Simulation summary

## amorphous multicomponent oxide with In, Ga and Zn cations in a mole ratio of 2:1:3, O atom (bonded to 3 In; 3.72 Å from the defect) at an O vacancy holding two H (charge 0; as two H on metals; the missing O was bonded to 3 In and 1 Zn; nearest metals In at 2.0 Å, In at 2.1 Å, Zn at 2.5 Å, In at 2.6 Å and Zn at 3.2 Å)
r2SCAN meta-GGA results
remark: such values missed their lab check; a learned potential made the glass
quadrupole coupling C_Q of ¹⁷O: 5.51 MHz
field-gradient asymmetry η: 0.51

## amorphous multicomponent oxide with In, Ga and Zn cations in a mole ratio of 4:1:1, O atom (bonded to 2 In and 1 Ga; 3.69 Å from the defect) at interstitial H (charge +1; as a hydroxyl; nearest metals Zn at 2.4 Å, Zn at 2.5 Å, In at 2.6 Å, Ga at 2.6 Å and Ga at 2.8 Å)
HSE06 on r2SCAN geometries results
remark: such values missed their lab check; a learned potential made the glass
quadrupole coupling C_Q of ¹⁷O: 5.94 MHz

## amorphous oxide of Ga and Zn in the atomic ratio 1:2, O atom (bonded to 1 Ga and 2 Zn; to 1 Ga and 3 Zn without the defect; 1.98 Å from the defect) at interstitial H (charge -1; as a hydroxyl; nearest metals Zn at 2.5 Å, Ga at 2.5 Å, Zn at 2.6 Å, Zn at 2.7 Å and Zn at 3.0 Å)
r2SCAN meta-GGA results
remark: such values missed their lab check; a learned potential made the glass; metals trap two of the electrons, and in HSE06 such forms are almost never as stable as charge +1; includes a lasting rearrangement of the glass
quadrupole coupling C_Q of ¹⁷O: 4.55 MHz
field-gradient asymmetry η: 0.26

## amorphous oxide of Ga and Zn in the atomic ratio 2:1, O atom (bonded to 3 Ga; 2.98 Å from the defect) at interstitial H (charge -1; as H on metal; nearest metals Ga at 1.6 Å, Ga at 2.0 Å, Ga at 2.5 Å, Ga at 3.1 Å and Zn at 3.4 Å)
r2SCAN meta-GGA results
remark: such values missed their lab check; a learned potential made the glass; usually not the lowest form at this charge
quadrupole coupling C_Q of ¹⁷O: 5.98 MHz
field-gradient asymmetry η: 0.30

## amorphous In-Ga-Zn oxide (In:Ga:Zn = 1:1:4), O atom (bonded to 1 Ga and 3 Zn; 3.20 Å from the defect) at an O vacancy (charge +2; the missing O was bonded to 1 In, 1 Ga and 2 Zn; nearest metals Zn at 2.1 Å, Zn at 2.3 Å, Ga at 2.3 Å, In at 2.6 Å and Ga at 2.9 Å)
LAK on r2SCAN geometries results
remark: such values missed their lab check; a learned potential made the glass
quadrupole coupling C_Q of ¹⁷O: -2.63 MHz

## amorphous oxide of In and Zn in the atomic ratio 1:1, O atom (bonded to 3 In and 1 Zn; 2.54 Å from the defect) at an O vacancy holding two H (charge +2; as one H on metal and a hydroxyl; the missing O was bonded to 3 In and 1 Zn; nearest metals Zn at 1.8 Å, In at 2.2 Å, In at 2.3 Å, In at 2.8 Å and In at 3.0 Å)
r2SCAN meta-GGA results
remark: such values missed their lab check; a learned potential made the glass; the sign means little, as η is near 1
quadrupole coupling C_Q of ¹⁷O: -1.68 MHz
field-gradient asymmetry η: 0.96

## amorphous oxide of Ga and Zn in the atomic ratio 1:1, O atom (neighbours Ga at 1.91 Å (which has 4 O), Zn at 1.92 Å (4 O), Zn at 1.98 Å (4 O), Zn at 2.17 Å (4 O); 3.84 Å from the defect) at an O vacancy (charge 0; the missing O was bonded to 2 Ga and 1 Zn; nearest metals Ga at 1.5 Å, Ga at 1.7 Å, Ga at 3.5 Å, Ga at 3.6 Å and Zn at 3.6 Å)
HSE06 on r2SCAN geometries results
remark: such values missed their lab check; a learned potential made the glass; includes a lasting rearrangement of the glass; the sign means little, as η is near 1
quadrupole coupling C_Q of ¹⁷O: 2.53 MHz
field-gradient asymmetry η: 0.99

## amorphous oxide of In and Ga in the atomic ratio 1:1, O atom (bonded to 2 In and 2 Ga; to 1 In and 2 Ga without the defect; 3.49 Å from the defect) at an O vacancy (charge 0; the missing O was bonded to 1 In and 2 Ga; nearest metals In at 1.3 Å, Ga at 1.6 Å, In at 3.5 Å, Ga at 3.5 Å and Ga at 3.5 Å)
LAK on r2SCAN geometries results
remark: such values missed their lab check; a learned potential made the glass; includes a lasting rearrangement of the glass; the sign means little, as η is near 1
quadrupole coupling C_Q of ¹⁷O: 2.57 MHz

## amorphous oxide of In and Ga in the atomic ratio 2:1, O atom (bonded to 4 In; 2.97 Å from the defect) at an O vacancy holding one H (charge -1; as H on metal; the missing O was bonded to 2 In and 1 Ga; nearest metals Ga at 1.6 Å, In at 1.9 Å, In at 2.4 Å, In at 3.1 Å and Ga at 3.1 Å)
r2SCAN meta-GGA results
remark: such values missed their lab check; a learned potential made the glass; metals trap two of the electrons, and in HSE06 such forms are almost never as stable as charge +1
quadrupole coupling C_Q of ¹⁷O: 2.46 MHz
field-gradient asymmetry η: 0.31

## amorphous multicomponent oxide with In, Ga and Zn cations in a mole ratio of 1:3:2, O atom (bonded to 2 Ga and 1 Zn at 1.83 to 2.01 Å), defect-free, quenched sample 6
HSE06 on r2SCAN geometries results
remark: such values missed their lab check; a learned potential made the glass
quadrupole coupling C_Q of ¹⁷O: -3.86 MHz

## amorphous In-Ga-Zn oxide (In:Ga:Zn = 3:1:1), O atom (bonded to 2 In and 1 Zn; 2.71 Å from the defect) at an O vacancy holding one H (charge -1; as H on metal; the missing O was bonded to 2 In and 2 Zn; nearest metals Zn at 1.9 Å, In at 2.2 Å, In at 2.3 Å, Zn at 2.3 Å and Zn at 3.0 Å)
r2SCAN meta-GGA results
remark: such values missed their lab check; a learned potential made the glass; it may ionize in a larger cell; metals trap two of the electrons, and in HSE06 such forms are almost never as stable as charge +1
quadrupole coupling C_Q of ¹⁷O: -2.87 MHz
field-gradient asymmetry η: 0.84

## amorphous Ga-Zn oxide (Ga:Zn = 5:1), O atom (bonded to 2 Ga and 1 Zn; 2.72 Å from the defect) at two interstitial H from a split H2 (charge 0; as one H on metal and a hydroxyl; the metals nearest to either H are Ga at 1.6 Å, Ga at 2.4 Å, Ga at 2.5 Å, Zn at 2.8 Å and Ga at 3.0 Å)
HSE06 on r2SCAN geometries results
remark: such values missed their lab check; a learned potential made the glass
quadrupole coupling C_Q of ¹⁷O: 5.84 MHz

## amorphous oxide of Ga and Zn in the atomic ratio 1:5, O atom (bonded to 4 Zn; 2.84 Å from the defect) at interstitial H (charge +1; as a hydroxyl; nearest metals Zn at 2.4 Å, Zn at 2.5 Å, Zn at 2.5 Å, Zn at 2.6 Å and Zn at 2.6 Å)
r2SCAN meta-GGA results
remark: such values missed their lab check; a learned potential made the glass
quadrupole coupling C_Q of ¹⁷O: -1.19 MHz
field-gradient asymmetry η: 0.46

## amorphous oxide of In and Zn in the atomic ratio 1:2, O atom (bonded to 1 In and 3 Zn; 3.13 Å from the defect) at an O vacancy holding one H (charge +1; as H on metal; the missing O was bonded to 2 In and 2 Zn; nearest metals Zn at 1.9 Å, In at 2.3 Å, Zn at 2.6 Å, In at 2.7 Å and Zn at 3.1 Å)
HSE06 on r2SCAN geometries results
remark: such values missed their lab check; a learned potential made the glass
quadrupole coupling C_Q of ¹⁷O: -3.30 MHz

## amorphous oxide of In and Ga in the atomic ratio 1:2, O atom (bonded to 1 In and 2 Ga at 1.83 to 2.08 Å), defect-free, quenched sample 6
HSE06 on r2SCAN geometries results
remark: such values missed their lab check; a learned potential made the glass
quadrupole coupling C_Q of ¹⁷O: 6.00 MHz

## amorphous InGaZnO4 (cooled at 3 K/ps), O atom (bonded to 2 In and 1 Ga at 1.91 to 2.15 Å), defect-free, quenched sample 6
HSE06 on r2SCAN geometries results
remark: such values missed their lab check; a learned potential made the glass
quadrupole coupling C_Q of ¹⁷O: 4.14 MHz

## amorphous In-Ga-Zn oxide (In:Ga:Zn = 1:4:1), O atom (of a hydroxyl; neighbours Ga at 1.97 Å (which has 4 O), Ga at 1.97 Å (5 O); H at 0.983 Å; 0.98 Å from the defect) at interstitial H (charge +1; as a hydroxyl; nearest metals Ga at 2.4 Å, Ga at 2.4 Å, Ga at 2.7 Å, In at 3.1 Å and Ga at 3.1 Å)
HSE06 on r2SCAN geometries results
remark: such values missed their lab check; a learned potential made the glass
quadrupole coupling C_Q of ¹⁷O: 7.74 MHz
field-gradient asymmetry η: 0.27

## amorphous multicomponent oxide with In, Ga and Zn cations in a mole ratio of 1:3:6, O atom (bonded to 1 In, 1 Ga and 2 Zn; 3.80 Å from the defect) at an O vacancy with one H 2.9 Å away (charge -1; as H on metal; the missing O was bonded to 1 Ga and 2 Zn; the metals nearest to the vacant site are Ga at 1.5 Å, Zn at 1.7 Å, Zn at 1.8 Å, Zn at 2.7 Å and Ga at 3.3 Å)
LAK on r2SCAN geometries results
remark: such values missed their lab check; a learned potential made the glass; metals trap two of the electrons, and in HSE06 such forms are almost never as stable as charge +1; the sign means little, as η is near 1
quadrupole coupling C_Q of ¹⁷O: 2.65 MHz

## amorphous oxide of In and Zn in the atomic ratio 2:1, O atom (bonded to 2 In and 1 Zn at 1.98 to 2.16 Å), defect-free, quenched sample 4
HSE06 on r2SCAN geometries results
remark: such values missed their lab check; a learned potential made the glass
quadrupole coupling C_Q of ¹⁷O: 5.71 MHz

## amorphous In-Zn oxide (In:Zn = 5:1), O atom (bonded to 3 In; 3.21 Å from the defect) at an O vacancy with one H 4.1 Å away (charge +1; as H on metal; the missing O was bonded to 4 In; the metals nearest to the vacant site are In at 2.2 Å, In at 2.3 Å, In at 2.5 Å, In at 2.7 Å and Zn at 2.9 Å)
r2SCAN meta-GGA results
remark: such values missed their lab check; a learned potential made the glass
quadrupole coupling C_Q of ¹⁷O: 4.78 MHz
field-gradient asymmetry η: 0.41

## amorphous oxide of In and Zn in the atomic ratio 1:3, O atom (bonded to 3 In and 1 Zn; 2.85 Å from the defect) at an O vacancy (charge +2; the missing O was bonded to 1 In and 3 Zn; nearest metals Zn at 2.3 Å, In at 2.3 Å, Zn at 2.6 Å, Zn at 2.7 Å and Zn at 2.7 Å)
r2SCAN meta-GGA results
remark: such values missed their lab check; a learned potential made the glass
quadrupole coupling C_Q of ¹⁷O: 3.33 MHz
field-gradient asymmetry η: 0.76

## amorphous In-Ga-Zn oxide (In:Ga:Zn = 10:1:1), O atom (bonded to 4 In; 3.92 Å from the defect) at interstitial H (charge -1; as H on metal; nearest metals In at 1.9 Å, In at 2.0 Å, Zn at 2.5 Å, In at 3.0 Å and In at 3.6 Å)
HSE06 on r2SCAN geometries results
remark: such values missed their lab check; a learned potential made the glass; usually not the lowest form at this charge
quadrupole coupling C_Q of ¹⁷O: 2.90 MHz

## amorphous multicomponent oxide with In, Ga and Zn cations in a mole ratio of 1:2:1, O atom (bonded to 1 In, 1 Ga and 2 Zn; 3.25 Å from the defect) at an O vacancy holding one H (charge -1; as H on metal; the missing O was bonded to 1 In, 1 Ga and 1 Zn; nearest metals Zn at 1.7 Å, Ga at 1.9 Å, In at 2.6 Å, Ga at 3.0 Å and Ga at 3.4 Å)
HSE06 on r2SCAN geometries results
remark: such values missed their lab check; a learned potential made the glass; it may ionize in a larger cell; metals trap two of the electrons, and in HSE06 such forms are almost never as stable as charge +1
quadrupole coupling C_Q of ¹⁷O: 3.23 MHz

## amorphous Ga2O3, O atom (bonded to 3 Ga; 2.74 Å from the defect) at an O vacancy (charge 0; the missing O was bonded to 3 Ga; nearest metals Ga at 1.4 Å, Ga at 1.5 Å, Ga at 2.8 Å, Ga at 3.2 Å and Ga at 3.3 Å)
LAK on r2SCAN geometries results
remark: such values missed their lab check; a learned potential made the glass
quadrupole coupling C_Q of ¹⁷O: 5.69 MHz

## amorphous multicomponent oxide with In, Ga and Zn cations in a mole ratio of 3:1:2, O atom (bonded to 4 In; 3.50 Å from the defect) at an O vacancy holding two H (charge +2; as one H on metal and a hydroxyl; the missing O was bonded to 1 In and 2 Zn; nearest metals Zn at 1.9 Å, Zn at 2.0 Å, In at 2.1 Å, In at 3.3 Å and Ga at 3.4 Å)
r2SCAN meta-GGA results
remark: such values missed their lab check; a learned potential made the glass
quadrupole coupling C_Q of ¹⁷O: 4.44 MHz
field-gradient asymmetry η: 0.33

## amorphous In-Ga-Zn oxide (In:Ga:Zn = 5:1:3), O atom (bonded to 2 In and 2 Zn; 3.07 Å from the defect) at an O vacancy with one H 3.7 Å away (charge +1; as H on metal; the missing O was bonded to 3 In and 1 Zn; the metals nearest to the vacant site are Zn at 1.6 Å, In at 2.1 Å, In at 2.6 Å, Zn at 3.0 Å and In at 3.0 Å)
r2SCAN meta-GGA results
remark: such values missed their lab check; a learned potential made the glass
quadrupole coupling C_Q of ¹⁷O: -2.57 MHz
field-gradient asymmetry η: 0.42

## amorphous In-Ga-Zn oxide (In:Ga:Zn = 2:1:2), O atom (bonded to 2 In, 1 Ga and 1 Zn at 1.85 to 2.30 Å), defect-free, quenched sample 5
HSE06 on r2SCAN geometries results
remark: such values missed their lab check; a learned potential made the glass
quadrupole coupling C_Q of ¹⁷O: -3.63 MHz

## amorphous oxide of In and Zn in the atomic ratio 1:5, O atom (bonded to 4 Zn; 3.34 Å from the defect) at an O vacancy (charge 0; the missing O was bonded to 2 In and 2 Zn; nearest metals In at 1.7 Å, Zn at 1.9 Å, Zn at 2.1 Å, In at 2.9 Å and Zn at 3.2 Å)
LAK on r2SCAN geometries results
remark: such values missed their lab check; a learned potential made the glass; it may ionize in a larger cell
quadrupole coupling C_Q of ¹⁷O: -2.00 MHz

## amorphous multicomponent oxide with In, Ga and Zn cations in a mole ratio of 2:3:1, O atom (bonded to 3 Ga and 1 Zn; to 2 Ga and 1 Zn without the defect; 2.94 Å from the defect) at an O vacancy with one H 2.5 Å away (charge -1; as H on metal; the missing O was bonded to 2 Ga and 1 Zn; the metals nearest to the vacant site are Ga at 1.4 Å, Zn at 1.6 Å, Ga at 2.9 Å, Ga at 3.4 Å and Zn at 3.4 Å)
LAK on r2SCAN geometries results
remark: such values missed their lab check; a learned potential made the glass; metals trap two of the electrons, and in HSE06 such forms are almost never as stable as charge +1
quadrupole coupling C_Q of ¹⁷O: 1.97 MHz

## amorphous multicomponent oxide with In, Ga and Zn cations in a mole ratio of 5:1:6, O atom (bonded to 4 Zn; 3.11 Å from the defect) at interstitial H (charge -1; as a hydroxyl; nearest metals Zn at 2.3 Å, Zn at 2.4 Å, Zn at 2.5 Å, In at 2.9 Å and Zn at 2.9 Å)
HSE06 on r2SCAN geometries results
remark: such values missed their lab check; a learned potential made the glass; it may ionize in a larger cell; metals trap two of the electrons, and in HSE06 such forms are almost never as stable as charge +1; includes a lasting rearrangement of the glass
quadrupole coupling C_Q of ¹⁷O: -1.55 MHz

## amorphous multicomponent oxide with In, Ga and Zn cations in a mole ratio of 3:2:1, O atom (bonded to 2 In and 2 Ga at 1.90 to 2.54 Å), defect-free, quenched sample 7
r2SCAN meta-GGA results
remark: such values missed their lab check; a learned potential made the glass
quadrupole coupling C_Q of ¹⁷O: -2.89 MHz
field-gradient asymmetry η: 0.86

## amorphous oxide of In and Ga in the atomic ratio 1:5, O atom (bonded to 3 Ga; 2.94 Å from the defect) at an O vacancy (charge +2; the missing O was bonded to 2 Ga; nearest metals Ga at 2.7 Å, Ga at 2.7 Å, Ga at 2.9 Å, Ga at 2.9 Å and Ga at 3.4 Å)
LAK on r2SCAN geometries results
remark: such values missed their lab check; a learned potential made the glass; includes a lasting rearrangement of the glass
quadrupole coupling C_Q of ¹⁷O: 5.37 MHz